{"compound": "threefold-coordinated F next to Y in 2 nm HfO2 on 1.15 nm SiO2 with a +0.2 V dipole", "method": "HSE06", "E_bind [eV]": 0.541}